Computed values

A surface Hf atom (bonded to 5 F and O; 1.8 Å below the surface's top heavy atom) of amorphous HfO2 with 6.7 F atoms/nm² was studied in r²SCAN ΔSCF on r²SCAN+rVV10 geometries (remark: its lab check passed, but had no case like this; one small patch, and a learned potential made the glass; the surface is metastable, as it has a lower form; less sure for a transition metal in a compound), where its core-level Hf 4f7/2 binding-energy shift (relative to the substrate's own line) equals 1.56 eV, its initial-state part of the Hf 4f7/2 shift (relative to the substrate's own line) equals 0.88 eV and its final-state (screening) part of the Hf 4f7/2 shift (relative to the substrate's own line) equals 0.68 eV. Within transition-state theory on r²SCAN+rVV10 (no better than guessing on published processes), the initial uptake of tricarbonyl(trimethylenemethane)ruthenium after the inhibitor acetic acid (100 Pa; a full layer wherever it stays) on bare Co(0001) versus amorphous SiO2 with 4.1 OH per nm² (precursor at 10 Pa) (remark: this method missed its lab check on sticking probabilities; first steps on ideal surfaces, not a film's selectivity; one patch of a glass that a learned potential made; the reference surface relaxed to a lower form; the slab has a lower form; this approach missed its lab check on selectivity; uptake on SiO2 may be too high) is found to have a log10 of the uptake rate on Co(0001) over that on SiO2 (150 °C) of -3.2. A C atom (bonded to O, and to Ru of the surface) of intact adsorbed CO on bare RuAl(110) (coverage 1.00 per nm²) was studied in RPBE ΔSCF on r²SCAN+rVV10 geometries (remark: its lab check passed, but had no case like this), where its core-level C 1s binding energy (from the Fermi level, calibrated to one measured line) equals 285.49 eV. Within PBEsol on r²SCAN+rVV10 geometries, a free-standing (-111) film of 5 cation layers cut from monoclinic (P21/c) ZrO2 (with 5 H2O taken up on each face per 44 Å² cell) (remark: the same calculation in r2SCAN+rVV10 missed its lab check) is found to have a surface energy (mean of both faces, relative to the crystal and free H2O at 0 K) of -0.82 J/m² and an energy change from the bare film (per H2O taken up, negative if favorable) of -1.055 eV. Within PBEsol (partly with r²SCAN force constants) + T-matrix and Boltzmann transport, Cr at the Ga position (Cr(Ga)) in beta-gallium oxide in #12 (octahedral Ga site, neutral charge state, 3 unpaired electrons, defect concentration 1 × 10²⁰ cm⁻³, directionally averaged) (remark: the same calculation in r2SCAN missed its lab check; leaves out scattering by the defect's spin or reorientation) is found to have a lattice thermal conductivity at 300 K (with only the defect's mass change) of 16.9 W/(m K) and a lattice thermal conductivity at 300 K (with only the defect's force-constant change) of 16.7 W/(m K). Within r2SCAN, an O atom (bonded to 2 Ga and 2 Zn; 2.50 Å from the defect) at an O vacancy holding one H (charge -1; as H on metal; the missing O was bonded to 2 Ga and 2 Zn; nearest metals Ga at 1.8 Å, Ga at 2.2 Å, Zn at 2.4 Å, Zn at 2.6 Å and Zn at 2.9 Å) in amorphous mixed oxide of indium, gallium and zinc in the atomic proportions 1:3:6 (remark: not checked against measurements; a learned potential made the glass; metals trap two of the electrons, and in HSE06 such forms are almost never as stable as charge +1; without the cell's charged background, about 0.2 eV higher per unit of positive charge; with the core hole its sign may differ) is found to have an initial-state O 1s binding-energy shift (relative to its element's mean in the defect-free film) of 0.67 eV and an initial-state O 1s binding-energy shift (relative to the same atom without the defect) of 0.28 eV. Within ωB97M-V//ωB97X-D3(BJ), electron-impact dissociative attachment of SiCl2(SH) gas forming SiCl(SH) and Cl⁻ (remark: not checked against measurements) is found to have a thermochemical threshold energy at 0 K of -0.88 eV. The band of the symmetric Ge-H stretch of GeH3 bonded to Ge (one mode per cell) at the reacting site after the step GeH4(g) → GeH3* + H* (at neighbouring atoms of two dimers in one row (bare Si and bare Ge)) on clean Si(001)-2×1 (2.4 nm² cell) was studied in r²SCAN+rVV10 (remark: the product may have lower forms), where its harmonic wavenumber equals 2135 cm-1, its anharmonic wavenumber (Morse estimate) equals 2057 cm-1 and its harmonic wavenumber with D in place of H equals 1513 cm-1. Within RPBE ΔSCF on r²SCAN+rVV10 geometries, a Ru atom (bonded to 10 C) of intact adsorbed Ru(EtCp)2 on bare Ru(0001) (coverage 0.99 per nm²) (remark: its lab check passed, but had no case like this; at best metastable, as a reacted form is lower; a charge-transfer final state, so the main line may lie higher; less sure for a transition metal in a compound) is found to have a core-level Ru 3d5/2 binding energy (from the Fermi level, calibrated to one measured line) of 280.33 eV and a core-level Ru 3d5/2 binding-energy shift (relative to the substrate's own line) of 0.33 eV. a V_O defect in the vicinity of the polar-face 4H-SiC/nitrided SiO2 interface (0.4 Å into the amorphous SiO2 from interface 1, the Si face, (0001), of 4H-SiC against nitrided SiO2, total charge 0, reaction: Si-Si + H2O → Si-OH + H-Si) was studied in HSE06 (remark: one path at one site in one model; may include a change elsewhere in the stack; not checked against measurements), where its forward barrier equals 1.01 eV, its reverse barrier equals 1.84 eV and its reaction energy (final less initial state) equals -0.83 eV. near-interface Ga vacancy in a pseudomorphic Al0.5Ga0.5N/GaN(0001) heterostructure (in Al0.5Ga0.5N, 6.0 Å from interface 2 (GaN (000-1), N face, against Al0.5Ga0.5N), 4 N neighbours) was studied in r2SCAN (remark: one site in one model; a nearby site is lower; a lower state of another sort isn't counted; the same calculation in HSE06 missed its lab check), where its transition level above valence band of GaN (-2/-3) equals 1.47 eV. Within CCSD(T)//PBE0-D3(BJ), the gas-phase reaction Te(iBu)Cl → TeCl + iBu (remark: spin-orbit coupling is treated only roughly) is found to have a bond dissociation enthalpy at 298 K of 224.5 kJ/mol. Within r2SCAN, an O vacancy plus added NH near the interface between amorphous Al2O3 and the amorphous In3GaZn2O8 beneath it (0.4 Å deep in a-In3GaZn2O8, measured from interface 1) (remark: one site in one model; a metastable level in HSE06; the glass itself may hold the carrier; includes a wider rearrangement of the stack; the same calculation in HSE06 missed its lab check) is found to have a transition level above valence band of amorphous In3GaZn2O8 (+3/+2) of 0.88 eV. Within rev-vdW-DF2 on r²SCAN+rVV10 geometries, one Li atom on free-standing pristine monolayer h-BN, at 6% biaxial tension (remark: the same calculation in r2SCAN+rVV10 missed its lab check) is found to have a binding energy (at its deepest site, against the free atom, positive if bound) of 0.20 eV and an energy relative to the free atom (at the transition state for passing through) of 3.99 eV. Within RPBE on rescaled r²SCAN geometries, Ar bound to the Cu vacancy in copper dialuminide in #140 (remark: not checked against measurements; the small cell strains the interstitial, raising its energy) is found to have a log10 of the vacancies per host atom needed to trap half of the Ar (100 °C) of -22.7, a log10 of the vacancies per host atom needed to trap half of the Ar (400 °C) of -13.1 and a log10 of the vacancies per host atom needed to trap half of the Ar (800 °C) of -8.7. the aqueous complexation of the [Ni(C2H3O2)(H2O)5]⁺ cation by the C2H3O2⁻ anion to produce [Ni(C2H3O2)2(H2O)3] + 2 H2O (ligand, in any protonation state: acetate) was studied in r²SCAN-D4/SMD//B3LYP-D4 with 12 explicit outer waters (remark: the same calculation in ωB97M-V/SMD missed its lab check; the method's mean absolute error on like measurements is 1.9 log units), where its log10 of the binding constant at 25 °C equals -0.1. Within HSE06 (partly with r²SCAN force constants) + T-matrix and Boltzmann transport, Bi at the As position (Bi(As)) in ZB gallium arsenide (with 1 × 10²⁰ cm⁻³ of charge-neutral defects) (remark: the same calculation in r2SCAN missed its lab check) is found to have a lattice thermal conductivity at 200 K of 35.4 W/(m K), a lattice thermal conductivity at 400 K of 20.2 W/(m K) and a lattice thermal conductivity at 600 K of 14.1 W/(m K). Within r²SCAN+rVV10//rev-vdW-DF2, NH3* → NH2* + H* on Mo(110) precovered with 2.7 N(CH3)2/nm² (in-plane cell area 1.12 nm²) (remark: the same calculation in rev-vdW-DF2 missed its lab check on clean surfaces' barriers) is found to have an activation barrier from the adsorbed reactant of 0.56 eV, a reverse activation barrier from the separately adsorbed products of 1.76 eV and an energy of the transition state less that on the clean surface, both relative to the gas of 0.06 eV. lone tantalum atom on a free-standing one-layer InSe membrane with one missing Se atom in the top face (landing site when arriving from above) was studied in r²SCAN+rVV10, where its Bader charge of Ta equals 0.99 e, its Hirshfeld moment of Ta equals 0.92 μB, its net spin moment equals 1 μB, its shortest Ta-Se distance equals 2.46 Å and its shortest Ta-In distance equals 2.80 Å. Within scalar-relativistic r²SCAN, an isolated pair of neutral Pd atoms (lowest electronic state found, the interaction energy over the bare nuclei's repulsion) (remark: not checked against measurements) is found to have a screening function (0.35 Å apart) of 0.0961, a screening function (0.4 Å apart) of 0.0753, a screening function (0.45 Å apart) of 0.0605, a screening function (0.5 Å apart) of 0.0497, a screening function (0.6 Å apart) of 0.0340 and a screening function (0.7 Å apart) of 0.0228. Within r²SCAN with HSE06 band edges, interstitial F in C in Fd-3m (in the growth that favours it most, with chemical potentials relative to the elements of -2.54 eV for F) (remark: a lower state may be missing; not converged with the cell's size; not checked against measurements) is found to have a formation energy with Fermi level at valence band top (charge -1) of 18.99 eV. An ordered monolayer of the thiol C12H23F3S (R-SH → RS* + ½ H2, R = 12,12,12-trifluorododecyl) on bare W(110) (4.72 molecules per nm², 1 per cell) was studied in r²SCAN+rVV10 on rev-vdW-DF2 geometries (remark: not checked against measurements), where its reaction energy per molecule (from the uncoated surface and the gas, negative if favourable) equals -3.61 eV and its work function of the uncoated surface equals 5.02 eV. Within ωB97M-V//ωB97X-D3(BJ), the gas-phase reaction Bi(NH2)3⁻ → Bi(NH2)2 + NH2⁻ (remark: not checked against measurements; the ion is at best metastable; a dipole-bound anion wouldn't show in this basis) is found to have a dissociation energy at 0 K of 1.78 eV. An O atom (in MoO2; bonded to Mo, and to Zn of the surface; one of 2 alike) of the adsorbed product of the step MoO2Cl* → MoO2* + Cl* (earlier: MoO2Cl2 dissociates at its bond to Cl) on bare wurtzite ZnO(10-10) (coverage 0.75 per nm²) was studied in r²SCAN ΔSCF on r²SCAN+rVV10 geometries (remark: not checked against measurements; the product may have lower forms), where its core-level O 1s binding-energy shift (relative to O bonded to Mo in gaseous MoO2Cl2) equals -3.20 eV, its initial-state part of the O 1s shift (relative to O bonded to Mo in gaseous MoO2Cl2) equals -1.78 eV and its final-state (screening) part of the O 1s shift (relative to O bonded to Mo in gaseous MoO2Cl2) equals -1.42 eV.